Calculated properties

At the DFT-r2SCAN level, Ce2AmO6 (P-3m1) shows a DOS at the Fermi level of 0.25 per eV per atom. According to DFT-r2SCAN, Cu<sub>7</sub>Ca<sub>3</sub>Ge<sub>4</sub> (Imm2) has a DOS at the Fermi level of 0.27 per eV per atom. At the DFT-r2SCAN level, InSrGe (C2/m) shows a DOS at the Fermi level of 0.19 per eV per atom. At the r2SCAN+U level, SrNi3Pd4O12 (Im-3) shows a DOS at the Fermi level of 0.29 per eV per atom. According to DFT-r2SCAN, GaPtNiTi (I-4m2) has a DOS at the Fermi level of 0.15 per eV per atom. At the DFT-r2SCAN level, SnRh<sub>2</sub>Y<sub>2</sub> (C2/c) shows a DOS at the Fermi level of 0.70 per eV per atom. At the r2SCAN+rVV10 level, La8S11 (Cmcm) shows a DOS at the Fermi level of 0.14 per eV per atom. According to DFT-r2SCAN, Mg2CuAu5 (Pbam) has a DOS at the Fermi level of 0.30 per eV per atom. According to DFT-r2SCAN, CuCoSc<sub>3</sub> (Fmmm) has a DOS at the Fermi level of 0.62 per eV per atom. According to DFT-r2SCAN, InAuPdMg (F-43m) has a DOS at the Fermi level of 0.28 per eV per atom. At the DFT-r2SCAN level, NbZrB<sub>4</sub> (Immm) shows a DOS at the Fermi level of 0.24 per eV per atom. At the DFT-r2SCAN level, Cr<sub>4</sub>NiLiSe<sub>8</sub> (F-43m) shows a DOS at the Fermi level of 0.25 per eV per atom. According to DFT-r2SCAN, IrRh<sub>3</sub>Ba<sub>2</sub>O<sub>12</sub> (R3m) has a DOS at the Fermi level of 0.43 per eV per atom. At the DFT-r2SCAN level, ZnPd<sub>2</sub>Sc<sub>4</sub> (R-3m) shows a DOS at the Fermi level of 0.61 per eV per atom. At the DFT-r2SCAN level, Mg3PdGa3Si2 (P-62m) shows a DOS at the Fermi level of 0.17 per eV per atom. At the DFT-r2SCAN level, PdRh<sub>2</sub>Ge<sub>2</sub> (P4/mbm) shows a DOS at the Fermi level of 0.38 per eV per atom.